First-principles data

Task: estimate the r2SCAN+rVV10//rev-vdW-DF2 result for BOC(CH3)(CHC(CH3)(O))(a) fragmentation to acac(a) + B(a) on (321)-oriented molybdenum (acac: acetylacetonate) (remark: the same calculation in rev-vdW-DF2 missed its lab check).
Answer: ETS − EIS, with the adsorbed reactant as initial state 0.54 eV

Task: estimate the RPBE//rev-vdW-DF2 result for the elementary step *MoBr → *Mo + *Br on the Si-terminated (110) surface of Mo3Si.
Answer: ETS − EIS, with the adsorbed reactant as initial state 1.03 eV

Q: What does optB88-vdW//rev-vdW-DF2 give for the H-transfer step from adsorbed CH3C(C)CHC(CH)CH3 to the Ru(10-15) surface, CH3C(C)CHC(CH)CH3* → CH3C(CH)CHC(C)CH2* + H* (remark: the same calculation in rev-vdW-DF2 missed its lab check)?
A: The ETS − EIS, with the adsorbed reactant as initial state is 0.12 eV.

Q: What does r2SCAN+rVV10//rev-vdW-DF2 give for dissociation of adsorbed SiF3N(CH3)2 into SiF2N(CH3)2* and F* on Si-terminated NbSi2(10-12) (remark: the same calculation in rev-vdW-DF2 missed its lab check; the saddle has no imaginary mode on a rigid slab; the surface itself rearranges; DFT didn't follow the whole path)?
A: The ETS − EIS, with the adsorbed reactant as initial state is 0.63 eV and the transition-state energy referenced to the vapor-phase reactant is 0.01 eV.

Task: estimate the r2SCAN+rVV10//rev-vdW-DF2 result for the elementary step CH2CH* + * → CH2C* + H* on tetragonal MoSi2(112) with Si termination (remark: the same calculation in rev-vdW-DF2 missed its lab check; the surface itself rearranges).
Answer: ETS − EIS, with the adsorbed reactant as initial state 1.08 eV

Q: What does rev-vdW-DF2 give for the reaction cyclo[C(CH2CH3)CH2CH2CH2CH2]* → cyclo[C(CH2CH3)CH2CH2CH2CH]* + H* on Ni/Si-terminated NiSi(111) (remark: this method missed its lab check)?
A: The ETS − EIS, with the adsorbed reactant as initial state is 1.28 eV.

Q: What does RPBE//rev-vdW-DF2 give for the H-transfer step from adsorbed CH3C(N)NH to the Co(0001) surface, CH3C(N)NH* → CH3C(N)N* + H*?
A: The ETS − EIS, with the adsorbed reactant as initial state is 1.35 eV.

Q: What does rev-vdW-DF2 give for the reaction SiClF2* → SiF2* + Cl* on Co/Si-terminated CoSi2(110) (remark: this method missed its lab check; the saddle has no imaginary mode on a rigid slab)?
A: The ETS − EIS, with the adsorbed reactant as initial state is 0.16 eV.